Simulation summary

According to r²SCAN, amorphous-phase TaB<sub>2</sub> (spin-unpolarized, bonds defined by d ≤ r<sub>cov</sub>(A) + r<sub>cov</sub>(B) + 0.45 Å) (remark: a learned potential made the glass) has a partial coordination number of B around B of 2.96, an average number of Ta neighbors per B atom of 5.08, an average number of B neighbors per Ta atom of 10.17 and a partial coordination number of Ta around Ta of 7.32.